Compound  System  Method  Remark  Result
N on O's site near the interface of amorphous Al2O3 on amorphous InGaZnO4  2.7 Å into the amorphous InGaZnO4 from interface 2  TASK  one site in one model; the glass itself may hold the carrier; the defect moves or rebonds away from this site; an unsure charge correction; the same calculation in HSE06 missed its lab check  Fermi level above the amorphous InGaZnO4 VBM at which charge states +5 and +4 have equal formation energy 0.65 eV
In on Si's site near the interface of amorphous SiO2 on amorphous InGaZnO4  5.5 Å into the amorphous SiO2 from interface 1, at a site bonded to 4 O  HSE06  one site in one model; involves a charge at which the stack's own anions bond to each other; this method missed its lab check  Fermi level above the amorphous InGaZnO4 VBM at which charge states +1 and 0 have equal formation energy 0.71 eV; E_C − E_t (+1/0, a-InGaZnO4) 1.92 eV; Fermi level above the amorphous SiO2 VBM at which charge states +1 and 0 have equal formation energy 1.45 eV; E_C − E_t (+1/0, a-SiO2) 6.02 eV
Al on Ga's site with added F near the interface of amorphous HfO2 on amorphous InGaZnO4  2.9 Å into the amorphous InGaZnO4 from interface 1  HISS  one site in one model; involves a charge at which the stack's own anions bond to each other; its depth differs with its charge; the same calculation in HSE06 missed its lab check  Fermi level above the amorphous InGaZnO4 VBM at which charge states +1 and -1 have equal formation energy 1.87 eV